{"formula": "Sc5GaS4", "sg": "I4/m", "xc": "r2SCAN", "Sc–S nearest-neighbor distance [Å]": 2.62, "Sc–Ga nearest-neighbor distance [Å]": 2.64}